| Formula | Case | Theory | Remark | Shortest H–Si bond length between adsorbate and surface [Å] |
|---|---|---|---|---|
| atomic H adsorbate on the Si termination of NiSi2(111) after preadsorption of CO to a surface density of 7.8 per nm² | A = 1.15 nm² | rev-vdW-DF2 | the layer has a lower arrangement that the search missed; the layer is metastable | 1.50 |